1. YMg5 (P-62m): r²SCAN main component V_zz of the EFG tensor at Y 0.42 ×10²¹ V/m², η of the EFG at Y 0.00
2. CsK₂CoO₂ (#139): r²SCAN main component V_zz of the EFG tensor at O 0.53 ×10²¹ V/m², η of the EFG at O 0.00, magnitude of e²qQ/h at the O site 0.329 MHz, O NQR frequency ν_NQR (highest line) 0.099 MHz
3. Mn₂VSe₆ (#12): r2SCAN+rVV10 main component V_zz of the EFG tensor at Mn 0.86 ×10²¹ V/m², η of the EFG at Mn 0.71, magnitude of e²qQ/h at the Mn site 6.86 MHz, Mn NQR frequency ν_NQR (highest line) 1.90 MHz, main component V_zz of the EFG tensor at V -3.59 ×10²¹ V/m², η of the EFG at V 0.52
4. TiW2AlC2 (P63/mmc): r²SCAN main component V_zz of the EFG tensor at Ti 1.41 ×10²¹ V/m², η of the EFG at Ti 0.00, magnitude of e²qQ/h at the Ti site 8.42 MHz, Ti NQR frequency ν_NQR (highest line) 1.80 MHz, main component V_zz of the EFG tensor at W 7.18 ×10²¹ V/m², η of the EFG at W 0.00
5. FeNiPtCu (I-4m2): r²SCAN main component V_zz of the EFG tensor at Fe -1.25 ×10²¹ V/m², η of the EFG at Fe 0.00, main component V_zz of the EFG tensor at Ni 0.10 ×10²¹ V/m², η of the EFG at Ni 0.00, magnitude of e²qQ/h at the Ni site 0.408 MHz, Ni NQR frequency ν_NQR (highest line) 0.204 MHz
6. Ni₂₁Ga₂B₆ (#225): r²SCAN main component V_zz of the EFG tensor at Ga 0.00 ×10²¹ V/m², main component V_zz of the EFG tensor at B 0.25 ×10²¹ V/m², η of the EFG at B 0.00, magnitude of e²qQ/h at the B site 0.246 MHz, B NQR frequency ν_NQR (highest line) 0.123 MHz
7. Ba₃AgI₂ (#12): r2SCAN+rVV10 main component V_zz of the EFG tensor at Ag -4.06 ×10²¹ V/m², η of the EFG at Ag 0.21
8. HfVCr₄ (#216): r²SCAN main component V_zz of the EFG tensor at Hf 0.00 ×10²¹ V/m², main component V_zz of the EFG tensor at V 0.00 ×10²¹ V/m², main component V_zz of the EFG tensor at Cr -1.65 ×10²¹ V/m², η of the EFG at Cr 0.00, magnitude of e²qQ/h at the Cr site 5.98 MHz, Cr NQR frequency ν_NQR (highest line) 2.99 MHz
9. LiTlOs₂O₈ (#12): r²SCAN main component V_zz of the EFG tensor at Li -0.07 ×10²¹ V/m², η of the EFG at Li 0.10, magnitude of e²qQ/h at the Li site 0.069 MHz, Li NQR frequency ν_NQR (highest line) 0.035 MHz, main component V_zz of the EFG tensor at Tl -9.81 ×10²¹ V/m², η of the EFG at Tl 0.22
10. In₃Si₂₃ (#223): r²SCAN main component V_zz of the EFG tensor at In -1.24 ×10²¹ V/m², η of the EFG at In 0.00, magnitude of e²qQ/h at the In site 23.2 MHz, In NQR frequency ν_NQR (highest line) 3.86 MHz
11. Ni₅SiBi (#123): r²SCAN main component V_zz of the EFG tensor at Si 0.98 ×10²¹ V/m², η of the EFG at Si 0.00, main component V_zz of the EFG tensor at Bi 4.23 ×10²¹ V/m², η of the EFG at Bi 0.00, magnitude of e²qQ/h at the Bi site 43.2 MHz, Bi NQR frequency ν_NQR (highest line) 7.20 MHz
12. Na₃In₃HfS₈ (#166): r²SCAN main component V_zz of the EFG tensor at Na -0.32 ×10²¹ V/m², η of the EFG at Na 1, magnitude of e²qQ/h at the Na site 0.813 MHz, Na NQR frequency ν_NQR (highest line) 0.469 MHz, main component V_zz of the EFG tensor at In -1.98 ×10²¹ V/m², η of the EFG at In 0.00